First-principles data

We ran r2SCAN+rVV10 on TaGe2Sb (space group #160) (+2% isotropic strain within the (0001) plane) and found that its average volume per atom is 21.2 Å³/atom. When Mn2PCl (space group #156) (in the ferromagnetic phase) is calculated with revPBE, the electronic DOS in a window of about ±0.2 eV centered on the Fermi energy is 0.744 states/eV per atom, the mean Fermi speed is 1.623 10⁵ m/s, the spin polarization near EF is -56.81 % and the highest spin moment of any atom is 3.646 μB. We ran DFT (r2SCAN) on a two-dimensional crystal of SnPt2S2Te3Se (uniaxial ε = -2.4% along the shortest lattice translation) and found that its electron effective mass m* is 0.86 m_0. We ran DFT (LDA) on a two-dimensional crystal of Bi3InSeSTe4 (remark: doubtful) and found that its E_vac − E_VBM is 5.41 eV. When CuPt-ordered Ga0.5Al0.5As is calculated with DFT-PBE, the average volume per atom is 23.6 Å³/atom. We ran PBE+D3(BJ) on Hf2ZrTiS8 (space group #10) (-3% isotropic strain within the (001) plane) and found that its strain energy is 21.63 meV/atom and its mean in-plane stress σ∥ (positive = tensile) is -5.713 GPa. When CuGaAsCl (space group #24) is calculated with DFT-PBE, the a is 5.794 angstrom, the lattice parameter b is 5.955 angstrom, the unit-cell edge length c is 10.76 angstrom, the density is 4.360 g/cc, the average distance from each atom to its closest neighbor is 2.417 angstrom and the minimum first-shell distance around As is 2.336 angstrom. We ran rev-vdW-DF2 on Pb2AlTaO6 (space group #123) and found that its average volume per atom is 12.4 Å³/atom. When InGaAsSb (space group #156) is calculated with PET-OMat-S (machine-learned potential), the E_form is -0.19 eV per atom. When MnFe2Co8Ni (space group #35) (-3.6% isotropic strain within the (001) plane) is calculated with DFT-PBE, the a is 3.416 angstrom, the lattice parameter b is 10.24 angstrom, the unit-cell edge length c is 7.430 angstrom, the density is 8.901 g/cc, the average distance from each atom to its closest neighbor is 2.406 angstrom and the minimum first-shell distance around Mn is 2.439 angstrom. When Ge2Si (space group #63) is calculated with DFT-PBE (remark: doubtful: the gap is so narrow that the bands may be crossed or inverted), the theoretical band gap is 0.06 eV. We ran MACE-MPA-0+D3(BJ) (machine-learned potential) on CuMn2AsSe4 (space group #8) and found that its average volume per atom is 22.7 Å³/atom.